DFT results

1. TiH (Fm-3m): r2SCAN density of states within about 0.4 eV of the Fermi level 0.745 states/eV per atom
2. TaMoN2 (P3m1, No. 156), C atom occupying a N lattice site (site 4 of 4), 6.25% C: r2SCAN (remark: doubtful: the cells may differ in a second way, such as a distortion that only some of them made, so their differences needn't come from the stated change) density of states within about 0.4 eV of the Fermi level 0.295 states/eV per atom
3. Ga5P2As3 (R3m, No. 160): PBE lattice constant a 3.995 Å, lattice constant c 48.93 Å, density 4.681 g/cm³, mean distance to the nearest neighbour 2.424 Å, shortest distance between two atoms 2.386 Å
4. CsCl-type CoSi (Pm-3m), (110) surface, 7.8 Å film: PBE (remark: doubtful) work function 4.92 eV [observed: CoSi (P213): work function = 4.87 eV (polycrystal)]
5. Hf5NbC6 (P-3m1, No. 164), W atom occupying a Nb lattice site, 1 in 4: r2SCAN lattice constant a 3.256 Å, lattice constant c 15.96 Å, mean distance from the doped site to its 6 nearest neighbours 2.236 Å, change in volume per atom -0.434 %
6. rutile titanium dioxide, N atom occupying an O lattice site, under -1.2% of biaxial strain in the (001) plane, 1 in 16: HSE06 (remark: doubtful) theoretical widest gap near the Fermi level 2.103 eV [observed: undoped TiO2 (rutile, P42/mnm): band gap = 3.1 eV]
7. Ag11CuSn4 (Pmm2, No. 25): PBE+D3 density of states within about 0.4 eV of the Fermi level 0.256 states/eV per atom
8. Al2InGa3Sb6 (Cm, No. 8), (010) surface plane, 19.7 Å film: LAK electron affinity 3.89 eV